When the reaction 5 NiAl(s) + Ni(PF3)4(g) → 4 AlF3(s) + 3 Ni2P(s) + AlP(s) is calculated with rev-vdW-DF2 (remark: this method missed its lab check, putting depositions too far uphill), the reaction free energy with each gas at 1 bar (200 °C) is -17.05 eV, the reaction free energy with each gas at 1 bar (300 °C) is -16.72 eV and the reaction free energy with each gas at 1 bar (400 °C) is -16.39 eV.
When Cd diffusion via vacancies in Al1 Os1 (space group Pm-3m, No. 221) (on Al's site, paired with a vacancy of Al) is calculated with PBEsol on r2SCAN geometries (remark: not checked against measurements; an upper bound; activation energies built on it missed their lab check), the migration barrier (in all three dimensions) is 4.03 eV and the top of the highest hop in which the guest moves (above the lowest guest-vacancy pair) is 3.96 eV.
When bond scission in SiHCH3* yielding SiCH3* + H* on Si-terminated HfSi(210) (axes chosen so that b < c < a) is calculated with optB88-vdW//rev-vdW-DF2 (remark: not checked against measurements), the reaction energy (each species adsorbed separately) is 0.60 eV.
When O-doped wurtzite Al0.75Sc0.25N with O on 6.25% of anion sites and charge-compensating vacancies on 2.08% of cation sites ((0001) film at -1% biaxial strain, one quasi-random Al35Sc12N45O3 cell, uniform polarization reversal through the layered hexagonal structure) is calculated with r2SCAN+rVV10 (remark: not checked against measurements), the switching barrier is 352.1 meV per formula unit and the energy of the reversed state relative to the start, with the dopants left in place is 10.9 meV per formula unit.
We ran DFT (r2SCAN) on an O atom (bonded to 2 In and 2 Zn; 2.80 Å from the defect) at an O vacancy (charge 0; the missing O was bonded to 3 In and 1 Zn; nearest metals In at 1.6 Å, In at 2.1 Å, In at 2.4 Å, Zn at 2.7 Å and In at 3.7 Å) in amorphous In-Zn-O with In:Zn = 2:1 (remark: not checked against measurements; a learned potential made the glass; it may ionize in a larger cell; with the core hole its sign may differ) and found that its initial-state O 1s binding-energy shift (relative to its element's mean in the defect-free film) is 0.08 eV and its initial-state O 1s binding-energy shift (relative to the same atom without the defect) is 0.29 eV.
We ran DFT (r2SCAN) on the O_{C}–S_{C} pair in 4H-SiC (4H polytype, charge 0, C1 symmetry) (remark: the structure may be metastable in r2SCAN) and found that its mean distance from O to 2 Si neighbours (for the defect's O) is 1.650 Å and its net spin moment is 0 μB.
We ran RPBE ΔSCF on r2SCAN+rVV10 geometries on a Si atom (bonded to 3 H and N, and to 2 Co of the surface) of intact adsorbed trisilylamine on clean Co(0001) (coverage 1.19 per nm²) (remark: not checked against measurements; at best metastable, as a reacted form is lower) and found that its core-level Si 2p3/2 binding-energy shift (relative to Si bonded to 3 H and N in gaseous SiH3(NSi2H6), after adding the adsorbate-free surface's work function) is -1.86 eV.
When the 40 In atoms in In-Ga-Zn oxide (amorphous, 5:1:3 metal atomic ratio) (defect-free, quenched sample 6) is calculated with DFT (r2SCAN) (remark: not checked against measurements; a learned potential made the glass), the mean initial-state In 1s binding-energy shift (of the 20 bonded to 5 O, relative to the mean of all) is 0.02 eV and the mean initial-state In 1s binding-energy shift (of the 20 bonded to 6 O, relative to the mean of all) is -0.02 eV.
We ran r2SCAN+rVV10 on the reaction N-Ta(NH2)2(NMe2)2* + NH3 → N-Ta(NH2)3(NMe2)* + HNMe2 (co-reactant's ligand exchange; following N-H* + Ta(NMe2)5 → N-Ta(NMe2)4* + HNMe2 and then N-Ta(NMe2)4* + NH3 → N-Ta(NH2)(NMe2)3* + HNMe2 and then N-Ta(NH2)(NMe2)3* + NH3 → N-Ta(NH2)2(NMe2)2* + HNMe2; the grafted Ta is bonded to one NH of the surface) on β-Si3N4(0001) terminated with 6.0 NH2 and 6.0 NH groups per nm² (1.50 nm² cell) (remark: this method missed its lab check on barriers) and found that its activation barrier (from the adsorbed state) is 0.84 eV, its transition-state energy (relative to the separated reactants) is 0.39 eV and its reverse barrier (from the adsorbed products) is 0.28 eV.
We ran CCSD(T)//ωB97X-D3(BJ) on the gas-phase dissociative electron attachment e⁻ + BMe2Ph → BMe2 + Ph⁻ (remark: not checked against measurements) and found that its thermochemical threshold energy at 0 K is 3.89 eV.
We ran r2SCAN+rVV10 on an O vacancy near the interface of HfO2 on SiO2 on Si(110) (0.5 Å into the amorphous SiO2 from interface 1, the upper (110) face of Si against SiO2, total charge 0, reaction: Si-Si + H2O → Si-OH + H-Si) (remark: one path at one site in one model; more than one step, with one saddle converged; not checked against measurements) and found that its forward barrier is 3.01 eV and its reverse barrier is 3.66 eV.
When a 5-atom Sn nanocluster on a single-layer 1T-SnS2 nanosheet (unreacted with the surface) is calculated with DFT-PBEsol (remark: the same calculation in r2SCAN+rVV10 missed its lab check), the energy of the heaped or upright form less the flat-lying form is 0.13 eV.
When the reaction Si-H + H2 → Si-H + H2 of one molecule with one Si-H bond in silicon-rich amorphous SiN:H network in which H makes up 13% of the atoms (Si52N56H16 cell) (at one 1.48 Å bond picked for a low product, with the attacked Si bonded to 2 H and 2 N, and the leaving H to 1 Si) is calculated with PBE0-D3(BJ) on r2SCAN+rVV10 geometries (remark: barely checked against measurements; the glass is a bond-switching model; other bonds change too; probably about 0.2 eV too low, to judge by coupled cluster on molecules), the transition-state energy (relative to the free gas and the empty glass) is 2.45 eV and the activation barrier (from the molecule's lowest state beside the bond) is 2.51 eV.
When the reaction Si-H* + Zr(MeCp)2Me(OMe) → Si-Zr(MeCp)2(OMe)* + CH4 (ligand exchange on a hydrogen-ended surface) on Si(100)-(2×1), with one H on each dimer atom (1.18 nm² cell) is calculated with HSE06-D3(BJ)//r2SCAN+rVV10 with a ωB97M-V cluster correction (remark: not checked against measurements), the adsorption energy before reaction (negative if bound) is -0.79 eV, the reaction energy (from the separated reactants to the separated products) is -0.94 eV, the reaction energy (from the separated reactants to the adsorbed products, before desorption) is -1.09 eV and the desorption energy of the gaseous product is 0.15 eV.
When (V_O + F) near the interface of β-Ga2O3(-201) with overlying amorphous Al2O3 (1.1 Å into the amorphous Al2O3 from interface 1) is calculated with hybrid DFT (HSE06) (remark: one site in one model; a lower structure may be missing; not checked against measurements), the binding energy (positive if bound) relative to interstitial F 5.2 Å into the amorphous Al2O3 (Fermi level at the VBM of β-Ga2O3) is 3.77 eV.
We ran HSE06 on r2SCAN geometries on an In atom (neighbours O at 2.09, 2.14, 2.15, 2.19, 2.25 and 2.36 Å; nearest metal Ga at 2.97 Å; 5.24 Å from the defect) at an O vacancy holding one H (charge 0; as H on metal; the missing O was bonded to 1 In and 2 Zn; nearest metals Zn at 1.6 Å, Zn at 2.0 Å, In at 2.1 Å, Zn at 3.8 Å and In at 4.0 Å) in low-density a-InGaZnO4 (ρ = 5.24 g/cm³) (remark: not checked against measurements; a learned potential made the glass; it may ionize in a larger cell; this method's Ga and In couplings were 30 to 70% too small in two measured radicals; the isotropic part lacks core polarization; this form is never the stable one in HSE06) and found that its isotropic ¹¹⁵In hyperfine coupling is 238 MHz, its principal ¹¹⁵In hyperfine value (smallest in size) is 234 MHz, its principal ¹¹⁵In hyperfine value (middle in size) is 234 MHz and its principal ¹¹⁵In hyperfine value (largest in size) is 245 MHz.